## Ag2Rb2GeS4 (space group C2/c, #15)
r²SCAN results
a: 7.566 Å
b-axis lattice constant: 22.16 Å
c-axis lattice parameter: 6.383 Å

## K3NaAu2Bi2 (space group Pm)
r²SCAN results
a: 6.276 Å
b-axis lattice constant: 6.502 Å
c-axis lattice parameter: 6.815 Å

## Cu5Ag2Ni (space group R3m, #160), Li substitutional on Cu (Li_Cu) (site 2 of 5), 20% Li-doped
r²SCAN results
a: 2.662 Å
c-axis lattice parameter: 51.51 Å
average distance from the dopant site to its 12 nearest neighbors: 2.632 Å
volume change per atom: 2.084 %

## PdPtLa2Mg4 (space group Amm2, #38)
r²SCAN results
a: 8.324 Å
b-axis lattice constant: 4.337 Å
c-axis lattice parameter: 10.47 Å
mass per unit volume: 5.946 g/cc
average nearest-neighbor distance ⟨dNN⟩: 2.842 Å
minimum interatomic distance: 2.795 Å

## Ni5Ge3 (space group P6_3/mcm, #193), Sb substitutional on Ge (Sb_Ge), 1-in-12 replacement
r²SCAN results
a: 6.896 Å
c-axis lattice parameter: 4.867 Å
average distance from the dopant site to its 9 nearest neighbors: 2.550 Å
volume change per atom: 2.316 %

## PdLa2As (space group Cmcm, #63)
r²SCAN results
a: 4.197 Å
b-axis lattice constant: 24.27 Å
c-axis lattice parameter: 4.409 Å
mass per unit volume: 6.791 g/cc
average nearest-neighbor distance ⟨dNN⟩: 2.976 Å
minimum interatomic distance: 2.884 Å

## Ni11PdPtFe3 (space group Pmm2, #25), Co substitutional on Fe (Co_Fe) (site 1 of 3), 1-in-6 replacement
r²SCAN results
a: 3.579 Å
b-axis lattice constant: 7.116 Å
c-axis lattice parameter: 7.164 Å
average distance from the dopant site to its 12 nearest neighbors: 2.531 Å
volume change per atom: -0.225 %

## RhSb3S8 (space group R-3m, #166)
r2SCAN+D3(BJ) results
a: 7.232 Å
c-axis lattice parameter: 17.29 Å
mass per unit volume: 4.611 g/cc
average nearest-neighbor distance ⟨dNN⟩: 2.477 Å
mean nearest-neighbour (NN) distance of sulfur for a coordination number of 3: 2.542 Å

## Pt4Ca3Si2 (space group C2/m, #12)
r²SCAN results
a: 10.62 Å
b-axis lattice constant: 4.251 Å
c-axis lattice parameter: 8.371 Å

## Al3In2Sb5 (space group I-4m2, #119), P substitutional on Sb (P_Sb) (site 2 of 3), 1-in-15 replacement
r²SCAN results
a: 4.435 Å
c-axis lattice parameter: 31.43 Å
average distance from the dopant site to its 4 nearest neighbors: 2.521 Å
volume change per atom: -2.208 %

## CuCo2Ru (space group R3m, #160)
r²SCAN results
a: 2.575 Å
c-axis lattice parameter: 50.06 Å

## Sn3O4 (space group P2_1/c, #14), Se substitutional on Sn (Se_Sn) (6-fold site), 1-in-12 replacement
r2SCAN+rVV10 results
a: 8.132 Å
b-axis lattice constant: 4.837 Å
c-axis lattice parameter: 5.740 Å
average distance from the dopant site to its 6 nearest neighbors: 2.054 Å
volume change per atom: -0.480 %

## BiSeI (space group P21/m), Sn substituting for Bi, 25% Sn
r2SCAN+D3(BJ) results
a: 6.771 Å
b-axis lattice constant: 4.195 Å
c-axis lattice parameter: 7.470 Å
average distance from the dopant site to its 3 nearest neighbors: 2.772 Å
volume change per atom: -2.041 %

## Sn2ZnCdRb4 (space group C2/m, #12), In substitutional on Cd (In_Cd), 16.7% In-doped
r²SCAN results
a: 8.646 Å
b-axis lattice constant: 11.41 Å
c-axis lattice parameter: 6.575 Å
average distance from the dopant site to its 2 nearest neighbors: 2.767 Å
volume change per atom: -0.540 %

## Pb4SSeTe2 (space group P4mm, #99)
GGA-PBEsol results
a: 4.426 Å
c-axis lattice parameter: 12.41 Å
mass per unit volume: 8.164 g/cc
average nearest-neighbor distance ⟨dNN⟩: 3.000 Å
mean nearest-neighbour (NN) distance of lead for a coordination number of 6: 3.123 Å

## MgLaRhGe2 (space group I-4m2)
r²SCAN results
a: 4.209 Å
c-axis lattice parameter: 11.18 Å

## Cd7S6Se (space group R3m, #160), As substitutional on S (As_S) (site 2 of 6), 1-in-18 replacement
r²SCAN results
a: 4.181 Å
c-axis lattice parameter: 72.14 Å
average distance from the dopant site to its 4 nearest neighbors: 2.593 Å
volume change per atom: 0.571 %

## purple plague (AuAl2) (space group Fm-3m), Pb substituting for Au, 1 in 16
r²SCAN results
a: 6.045 Å
average distance from the dopant site to its 8 nearest neighbors: 2.844 Å
volume change per atom: 1.734 %

## MnSc2TeO8 (space group Cmmm, #65), vanadium substitutional on Te, 1-in-4 replacement
r²SCAN results
a: 6.486 Å
b-axis lattice constant: 6.763 Å
c-axis lattice parameter: 6.074 Å
average distance from the dopant site to its 6 nearest neighbors: 1.893 Å
volume change per atom: -1.106 %

## MgCd3S3Te (space group Cm)
r²SCAN results
a: 27.81 Å
b-axis lattice constant: 4.250 Å
c-axis lattice parameter: 7.330 Å

## Y2CoNi3As4 (space group C222), Sb substituting for As (site 3 of 3), 1 in 12
r²SCAN results
a: 5.848 Å
b-axis lattice constant: 5.854 Å
c-axis lattice parameter: 9.463 Å
average distance from the dopant site to its 5 nearest neighbors: 2.526 Å
volume change per atom: 1.843 %

## MgC2 (space group P4_2/mnm, #136), Bi substitutional on Mg (Bi_Mg), 1-in-16 replacement
r²SCAN results
a: 3.974 Å
c-axis lattice parameter: 4.958 Å
average distance from the dopant site to its 2 nearest neighbors: 2.414 Å
volume change per atom: 2.375 %

## Mn5Si3-type V5Si3, Cr substitutional on vanadium (Cr_V) (8-fold site), 1-in-20 replacement
r²SCAN results
a: 7.073 Å
c-axis lattice parameter: 4.784 Å
average distance from the dopant site to its 8 nearest neighbors: 2.427 Å
volume change per atom: -0.654 %

## cinnabar-type HgSe (space group P3221), Ir substituting for Hg, 1 in 12
rev-vdW-DF2 results
a: 4.146 Å
c-axis lattice parameter: 9.994 Å
average distance from the dopant site to its 2 nearest neighbors: 2.521 Å
volume change per atom: -4.755 %

## Sr3ZrFe2O9 (space group P-3m1)
r²SCAN results
a: 5.554 Å
c-axis lattice parameter: 6.831 Å

## Mg7In (space group P-6m2), Sn substituting for Mg (site 2 of 3), 4.76% Sn
r²SCAN results
a: 6.367 Å
c-axis lattice parameter: 5.172 Å
average distance from the dopant site to its 12 nearest neighbors: 3.190 Å
volume change per atom: 0.437 %

## FeCoNiAl (space group F-43m), Ir substituting for Co, 1 in 8
GGA-PBEsol results
a: 5.677 Å
average distance from the dopant site to its 8 nearest neighbors: 2.520 Å
volume change per atom: 1.384 %

## Sn3ZnO4 (space group Pm)
rVV10 results
a: 4.795 Å
b-axis lattice constant: 3.413 Å
c-axis lattice parameter: 9.665 Å
mass per unit volume: 5.219 g/cc
average nearest-neighbor distance ⟨dNN⟩: 2.065 Å
lattice angle β of the conventional cell: 102.4 deg

## Al6CuTi7 (space group P2/m, #10)
r²SCAN results
a: 6.870 Å
b-axis lattice constant: 2.817 Å
c-axis lattice parameter: 11.58 Å

## InTlK2O4 (space group P2/m, #10), Ga substitutional on Tl (Ga_Tl), 1-in-6 replacement
r²SCAN results
a: 5.799 Å
b-axis lattice constant: 3.343 Å
c-axis lattice parameter: 6.404 Å
average distance from the dopant site to its 6 nearest neighbors: 2.086 Å
volume change per atom: -2.002 %

## Sn4Cu3AgCa2 (space group C222, #21), Zr substitutional on Ca (Zr_Ca), 1-in-6 replacement
r²SCAN results
a: 6.179 Å
b-axis lattice constant: 6.222 Å
c-axis lattice parameter: 11.17 Å
average distance from the dopant site to its 16 nearest neighbors: 3.438 Å
volume change per atom: -1.293 %

## stannite-type SnCu2MgSe4, Sb substitutional on Sn (Sb_Sn), 1-in-4 replacement
r²SCAN results
a: 5.807 Å
c-axis lattice parameter: 11.47 Å
average distance from the dopant site to its 4 nearest neighbors: 2.682 Å
volume change per atom: 0.712 %